DFT results

Compound  Space group  Case  Method  Calculated min. direct gap [eV]
Lu2Se3(010) slab  Immm, no. 71  8.3 Å film  PBE0@PBE  3.268
ordered Zr0.25Ti0.75O2(010) slab  Cmmm, no. 65  9.8 Å film  HSE  3.181